Simulation summary

crystal	symmetry	system	theory	result
NaLi5P2	P3m1	+2% biaxial strain in the (0001) plane	PBEsol	energy relative to the unstrained cell 3.381 meV/atom; mean in-plane stress, positive in tension 1.838 GPa
ZnIn₅	R32, no. 155	+1% biaxial strain in the (0001) plane	MACE-MPA-0 (machine-learned potential)	energy relative to the unstrained cell 0.441 meV/atom; mean in-plane stress, positive in tension 0.261 GPa
FeCo₂NiB₄	Pm, no. 6	-1% uniaxial strain along [010]	PBEsol	energy relative to the unstrained cell 1.004 meV/atom; uniaxial stress, positive in tension -3.236 GPa
RuIr₂NbO₈	Cmm2, no. 35	+1.6% uniaxial strain along [001]	MACE-MPA-0 (machine-learned potential)	energy relative to the unstrained cell 1.691 meV/atom; uniaxial stress, positive in tension 3.108 GPa